Calculated properties

Crystal  Space group  Functional  Bulk modulus K [GPa]
AlGa3Ge4O14  P1  SevenNet-l3i5 (machine-learned potential)  96